tin monoarsenide (SnAs) (I4mm, #107) | anisotropic Eliashberg theory in r2SCAN | anisotropic Eliashberg Tc (r2SCAN) 0.2 K; vs lab value: SnAs (NaCl structure, Fm-3m): superconducting temperature = 3.5 K